Calculated properties

According to r2SCAN, a neutral Ti-on-Mo antisite in Ti3MoSi4 (space group Cmc21) (32-atom cell) has an electronic density of states near the Fermi level (within about 0.4 eV) of 0.510 states/eV per atom.
At the HSE06 level, a neutral H interstitial defect in Pb$_{2}$AsI (space group #160) (cell size N$_{atoms}$ = 28) shows an electronic density of states near the Fermi level (within about 0.4 eV) of 0.136 states/eV per atom.
At the r2SCAN level, a neutral N interstitial defect in RhPd$_{4}$ (space group #166) (cell size N$_{atoms}$ = 35) shows an electronic density of states near the Fermi level (within about 0.4 eV) of 1.561 states/eV per atom.
According to HSE06, a neutral Sn vacancy (site 6 of 7) in ordered Sn$_{0.4375}$Ge$_{0.375}$Si$_{0.1875}$ (space group #156) (cell size N$_{atoms}$ = 48) has an electronic density of states near the Fermi level (within about 0.4 eV) of 0.139 states/eV per atom.
At the r2SCAN-L level, Pb at the Al position (next to 8 Al, 2 Mo and 2 Nb) in TaNbMoAl$_{9}$ (space group #42) (1-in-27 replacement) shows an electronic density of states near the Fermi level (within about 0.4 eV) of 0.360 states/eV per atom.
According to r2SCAN, As at the Sn position in Cr3Si-type Mo$_{3}$Sn (25% As doping) has an electronic density of states near the Fermi level (within about 0.4 eV) of 0.521 states/eV per atom.
At the PBEsol level, Cu substituting for Ag in Au5Ag (space group Cmmm) (1 in 6) (remark: doubtful) shows an electronic density of states near the Fermi level (within about 0.4 eV) of 0.270 states/eV per atom.
At the PBEsol level, Mg at the Ti position in TiAu$_{2}$ (space group #139) (11.1% Mg doping) shows an electronic density of states near the Fermi level (within about 0.4 eV) of 0.610 states/eV per atom, a spin polarization near the Fermi level of 8.12 %, a total spin moment m$_{s}$ of the cell of 1 μ_B and a maximum spin magnetic moment on a single atom of 0.183 μ_B.